Calculated properties

Q: What does ωB97X-D3(BJ) give for the vapor-phase oxidative addition (OA) step Mo(C₆H₆)(CO)₂ + CH₃CH₂I → Mo(C₂H₅)(C₆H₆)I(CO)₂ (remark: the path may end in a higher isomer of the product)?
A: The q(Mo) (Hirshfeld, product) is 0.32 e.